First-principles data

silanol-terminated SiO$_2$ (α-cristobalite, (101) face) with 4.9 single ≡Si–OH sites per nm², Cl atom (in AlCl3; bonded to Al; one of 6 alike) of reacted Al2Cl6 (split into 2 × AlCl3 (on O)), coverage 0.61 per nm² / HSE06 ΔSCF on r²SCAN+rVV10 geometries (remark: not checked against measurements; other products may be lower) / Cl 2p3/2 binding energy shift relative to Cl bonded to Al in gas-phase Al$_2$Cl$_6$ -1.39 eV
bare Co(0001), Cl atom (bonded to 3 Co of the surface) of reacted MoO2Cl2 (split into ClMoO2 (on Co) and Cl (on Co)), coverage 1.19 per nm² / r²SCAN ΔSCF on r²SCAN+rVV10 geometries (remark: not checked against measurements; other products may be lower) / Cl 2p3/2 BE shift (after adding the work function of the surface without adsorbates, reference: Cl attached to Mo in MoO$_2$Cl$_2$ vapor) -2.96 eV / Cl 2p3/2 BE shift, initial-state part (adsorbate-free surface WF added, reference: Cl bonded to Mo in gas-phase MoO$_2$Cl$_2$) -0.10 eV / final-state component ΔE$_{final}$ of the Cl 2p3/2 shift from Cl bonded to Mo in MoO$_2$Cl$_2$ gas, after addition of the work function of the surface without adsorbate -2.86 eV
bare monoclinic-phase HfO$_2$ (001) substrate, Cl atom (bonded to 2 Hf of the surface) of reacted TiCl4 (split into Cl3Ti (on Hf and O) and Cl (on Hf)), coverage 0.95 per nm² / r²SCAN ΔSCF on r²SCAN+rVV10 geometries (remark: not checked against measurements; the surface is metastable, as it has a lower form; other products may be lower) / Cl 2p3/2 binding energy shift relative to Cl bonded to Ti in gas-phase TiCl$_4$ -2.31 eV / ΔBE_initial(Cl 2p3/2) vs. Cl bonded to Ti in TiCl$_4$(g) -1.28 eV / final-state effect on the Cl 2p3/2 core-electron binding energy shift from Cl bonded to Ti in gaseous TiCl$_4$ -1.03 eV
OH/H-terminated Si(100)-(2×1) (one of each per dimer, all OH on the same side of the dimer row), Cl atom (bonded to Si of the surface; one of 2 alike) of reacted Cl2 (split into 2 × Cl (on Si)), coverage 0.85 per nm² / r²SCAN ΔSCF on r²SCAN+rVV10 geometries (remark: not checked against measurements; other products may be lower) / Cl 2p3/2 XPS chemical shift referenced to the Cl-bonded Cl atom of gas-phase Cl$_2$ -4.12 eV / initial-state Cl 2p3/2 CLS vs Cl bonded to Cl in Cl$_2$(g) -1.68 eV / Cl 2p3/2 binding-energy shift due to final-state effects (relative to Cl bonded to Cl in Cl$_2$ gas) -2.44 eV
pristine (010) facet of Pnma NiSi (smallest lattice constant b), Cl atom (in BCl2; bonded to B) of reacted BCl3 (split into BCl2 (on Ni and Si) and Cl (on Si)), coverage 0.89 per nm² / r²SCAN ΔSCF on r²SCAN+rVV10 geometries (remark: not checked against measurements; the thin slab distorts; the surface is metastable, as it has a lower form; other products may be lower) / Cl 2p3/2 BE shift (after adding the work function of the surface without adsorbates, reference: Cl attached to B in BCl$_3$ vapor) -3.69 eV / Cl 2p3/2 BE shift, initial-state part (adsorbate-free surface WF added, reference: Cl bonded to B in gas-phase BCl$_3$) -1.11 eV / final-state component ΔE$_{final}$ of the Cl 2p3/2 shift from Cl bonded to B in BCl$_3$ gas, after addition of the work function of the surface without adsorbate -2.58 eV
0.25 ML O(hcp)/Ru(0001)-(2×2), Cl atom (bonded to Si) of intact adsorbed SiMe2Cl2, coverage 0.99 per nm² / PBEsol ΔSCF on r²SCAN+rVV10 geometries (remark: not checked against measurements; at best metastable, as a reacted form is lower; the hole is probably overscreened in this small cell; a charge-transfer final state, so the main line may lie higher) / core-level Cl 2p3/2 binding-energy shift (relative to Cl bonded to Si in gaseous SiMe2Cl2, after adding the adsorbate-free surface's work function) -0.45 eV
adsorbate-free Ir (111) facet, Cl atom (bonded to 3 Ir of the surface; one of 2 alike) of reacted Cl2 (split into 2 × Cl (on Ir)), coverage 0.98 per nm² / PBEsol ΔSCF on r²SCAN+rVV10 geometries (remark: not checked against measurements; other products may be lower) / Cl 2p3/2 XPS chemical shift referenced to Cl bonded to Cl in gas-phase Cl$_2$, with the work function of the surface without adsorbate added -3.34 eV
pristine TiN (100) facet, Cl atom (in ClH2Si; bonded to Si, and to Ti of the surface) of reacted SiH2Cl2 (split into ClH2Si (on Ti) and Cl (on Ti)), coverage 0.86 per nm² / PBEsol ΔSCF on r²SCAN+rVV10 geometries (remark: not checked against measurements; other products may be lower) / Cl 2p3/2 BE shift (after adding the work function of the surface without adsorbates, reference: Cl attached to Si in SiH$_2$Cl$_2$ vapor) -4.06 eV
adsorbate-free Mo (110) facet, Cl atom (bonded to Si) of intact adsorbed SiCl4, coverage 0.89 per nm² / r²SCAN ΔSCF on r²SCAN+rVV10 geometries (remark: not checked against measurements; at best metastable, as a reacted form is lower; a charge-transfer final state, so the main line may lie higher) / Cl 2p3/2 BE shift (after adding the work function of the surface without adsorbates, reference: Cl attached to Si in SiCl$_4$ vapor) -1.22 eV / final-state component ΔE$_{final}$ of the Cl 2p3/2 shift from Cl bonded to Si in SiCl$_4$ gas, after addition of the work function of the surface without adsorbate -2.41 eV
NH$_2$- and NH-covered beta-phase Si$_3$N$_4$(0001) (6.0 and 6.0 per nm², respectively), Cl atom (bonded to Al; accepting 2 H bonds from N) of intact adsorbed AlMe2Cl, coverage 0.67 per nm² / r²SCAN ΔSCF on r²SCAN+rVV10 geometries (remark: not checked against measurements) / core-level Cl 2p3/2 binding-energy shift (relative to Cl bonded to Al in gaseous AlMe2Cl) -2.75 eV / initial-state part of the Cl 2p3/2 shift (relative to Cl bonded to Al in gaseous AlMe2Cl) -1.67 eV / final-state (screening) part of the Cl 2p3/2 shift (relative to Cl bonded to Al in gaseous AlMe2Cl) -1.08 eV
pristine RuAl (110) facet, Cl atom (bonded to Mo) of intact adsorbed MoCl5, coverage 1.00 per nm² / r²SCAN ΔSCF on r²SCAN+rVV10 geometries (remark: not checked against measurements; at best metastable, as a reacted form is lower; a charge-transfer final state, so the main line may lie higher) / Cl 2p3/2 BE shift (after adding the work function of the surface without adsorbates, reference: Cl attached to H in HCl vapor) -5.69 eV / final-state component ΔE$_{final}$ of the Cl 2p3/2 shift from Cl bonded to H in HCl gas, after addition of the work function of the surface without adsorbate -4.03 eV
bare Cu(111), Cl atom (in Cl5Si2; bonded to Si; Cl-Si 2.12 Å; one of 3 alike) of reacted Si2Cl6 (split into Cl5Si2 (on Cu) and Cl (on Cu)), coverage 1.14 per nm² / PBEsol ΔSCF on r²SCAN+rVV10 geometries (remark: not checked against measurements; other products may be lower) / Cl 2p3/2 BE shift (after adding the work function of the surface without adsorbates, reference: Cl attached to Si in Si$_2$Cl$_6$ vapor) -2.61 eV
clean α-Al$_2$O$_3$(0001), Cl atom (in Cl3Si; bonded to Si, and to Al of the surface) of reacted SiCl4 (split into Cl3Si (on Al and O) and Cl (on Al)), coverage 0.73 per nm² / r²SCAN ΔSCF on r²SCAN+rVV10 geometries (remark: not checked against measurements; other products may be lower) / Cl 2p3/2 binding energy shift relative to Cl bonded to Si in gas-phase SiCl$_4$ -0.85 eV / ΔBE_initial(Cl 2p3/2) vs. Cl bonded to Si in SiCl$_4$(g) 0.25 eV / final-state effect on the Cl 2p3/2 core-electron binding energy shift from Cl bonded to Si in gaseous SiCl$_4$ -1.10 eV
bare a-InGaZnO$_4$, Cl atom (bonded to Al, and to Zn of the surface) of intact adsorbed AlCl3, coverage 0.86 per nm² / HSE06 ΔSCF on r²SCAN+rVV10 geometries (remark: not checked against measurements; one small patch, and a learned potential made the glass) / Cl 2p3/2 binding energy shift relative to Cl bonded to Al in gas-phase AlCl$_3$ -1.83 eV
adsorbate-free Rh (111) facet, Cl atom (bonded to Si, and to Rh of the surface; one of 4 alike) of intact adsorbed Si2Cl6, coverage 1.01 per nm² / PBEsol ΔSCF on r²SCAN+rVV10 geometries (remark: not checked against measurements; at best metastable, as a reacted form is lower) / Cl 2p3/2 BE shift (after adding the work function of the surface without adsorbates, reference: Cl attached to Si in Si$_2$Cl$_6$ vapor) -1.11 eV
clean (101) face of TiO$_2$ in the anatase structure, Cl atom (bonded to Ti of the surface) of the adsorbed product of the step HfCl4 → HfCl3* + Cl*, coverage 0.86 per nm² / PBEsol ΔSCF on r²SCAN+rVV10 geometries (remark: not checked against measurements; the product may have lower forms) / Cl 2p3/2 binding energy shift relative to Cl bonded to Hf in gas-phase HfCl$_4$ -2.91 eV